Computed values

- Au-In-Bi compound Au4InBi (F-43m, #216): r2SCAN electronic density of states at the Fermi level N(EF) 0.32 per eV per atom
- BaBe2MnCl8 (barium beryllium manganese chloride) (R-3, #148): r²SCAN+U magnetic moment per atom 0.42 μB per atom